Calculated properties

compound & space group & system & theory & remark & result \\
\hline
Rb$_{2}$AuCuTe$_{2}$ & P$\bar{6}$m2, no. 187 & - & GGA-PBEsol & - & G$_{VRH}$ 15.68 GPa; modulus of elasticity (Hill average) 40.38 GPa; C$_{11}$ 79.39 GPa; C$_{12}$ 45.78 GPa; C$_{13}$ 11.27 GPa; C$_{33}$ 33.52 GPa \\
Mg$_{2}$Ti$_{3}$Ag & P4/mmm, no. 123 & - & PET-OMat-S (machine-learned potential) & doubtful: the cell is unstable against strain in DFT & G$_{VRH}$ 25.05 GPa; modulus of elasticity (Hill average) 67.79 GPa; C$_{11}$ 80.72 GPa; C$_{12}$ 76.54 GPa; C$_{13}$ 71.32 GPa; C$_{33}$ 92.20 GPa \\
NaLiAl$_{2}$O$_{4}$ & R$\bar{3}$m, no. 166 & SL with (m, n) = (1, 1) & PET-MAD-S 1.6 (machine-learned potential) & - & G$_{VRH}$ 113.3 GPa; modulus of elasticity (Hill average) 269.6 GPa; C$_{11}$ 379.9 GPa; C$_{12}$ 85.36 GPa; C$_{13}$ 30.67 GPa; C$_{33}$ 277.4 GPa \\
SrAg$_{2}$GaGe & I4mm, no. 107 & - & MACE-MPA-0 (machine-learned potential) & - & G$_{VRH}$ 23.31 GPa; modulus of elasticity (Hill average) 61.20 GPa; C$_{11}$ 92.95 GPa; C$_{12}$ 25.22 GPa; C$_{13}$ 45.93 GPa; C$_{33}$ 70.92 GPa \\
AgAu3Al & Cm & - & PET-OMAD-S (machine-learned potential) & - & G$_{VRH}$ 20.37 GPa; modulus of elasticity (Hill average) 58.18 GPa; max. Γ phonon freq. (computed cell) 207.9 1/cm; VRH Poisson's ratio 0.428; longitudinal acoustic velocity (polycrystalline average) 3.317 km s⁻¹; isotropic aggregate V$_{S}$ 1.179 km s⁻¹ \\
CoCuTi2 & Imm2 & - & MACE-MPA-0 (machine-learned potential) & - & G$_{VRH}$ 29.47 GPa; modulus of elasticity (Hill average) 82.10 GPa; VRH Poisson's ratio 0.393; longitudinal acoustic velocity (polycrystalline average) 5.059 km s⁻¹; isotropic aggregate V$_{S}$ 2.124 km s⁻¹; Debye characteristic temperature from elastic data 297.7 K \\
CdZn$_{6}$S$_{7}$ & R3m, no. 160 & - & MACE-MPA-0 (machine-learned potential) & - & G$_{VRH}$ 27.78 GPa; modulus of elasticity (Hill average) 73.24 GPa; C$_{11}$ 112.1 GPa; C$_{12}$ 46.48 GPa; C$_{13}$ 39.35 GPa; C$_{33}$ 129.5 GPa \\
ScIrCoIn & F$\bar{4}$3m, no. 216 & - & PET-OMat-S (machine-learned potential) & - & G$_{VRH}$ 63.18 GPa; modulus of elasticity (Hill average) 166.6 GPa; C$_{11}$ 211.8 GPa; C$_{12}$ 123.5 GPa; C$_{44}$ 80.30 GPa; VRH Poisson's ratio 0.319 \\
Rb$_{2}$Ba$_{2}$BiSb & P$\bar{4}$m2, no. 115 & - & PET-MAD-S 1.6 (machine-learned potential) & - & G$_{VRH}$ 9.77 GPa; modulus of elasticity (Hill average) 24.71 GPa; C$_{11}$ 29.79 GPa; C$_{12}$ 13.82 GPa; C$_{13}$ 8.72 GPa; C$_{33}$ 34.87 GPa \\
Mo$_{2}$InSn$_{3}$ & Fmm2, no. 42 & - & PET-OMat-S (machine-learned potential) & - & G$_{VRH}$ 59.72 GPa; modulus of elasticity (Hill average) 150.5 GPa; VRH Poisson's ratio 0.260; longitudinal acoustic velocity (polycrystalline average) 4.609 km s⁻¹; isotropic aggregate V$_{S}$ 2.624 km s⁻¹; Debye characteristic temperature from elastic data 314.0 K \\
Co2Si3Ge & Pn-3m & - & PET-OMAD-S (machine-learned potential) & - & G$_{VRH}$ 70.03 GPa; modulus of elasticity (Hill average) 183.3 GPa; max. Γ phonon freq. (computed cell) 359.0 1/cm; ΔH$_{mix}$ relative to CoSi$_{2}$ (Fm$\bar{3}$m) and CoGe$_{2}$ (Fm$\bar{3}$m) 26.89 meV/atom; VRH Poisson's ratio 0.309; longitudinal acoustic velocity (polycrystalline average) 6.560 km s⁻¹ \\
PbAg$_{2}$Se$_{2}$ & P$\bar{3}$m1, no. 164 & - & GGA-PBEsol & - & G$_{VRH}$ 18.23 GPa; modulus of elasticity (Hill average) 49.82 GPa; C$_{11}$ 87.03 GPa; C$_{12}$ 50.33 GPa; C$_{13}$ 49.45 GPa; C$_{33}$ 86.80 GPa \\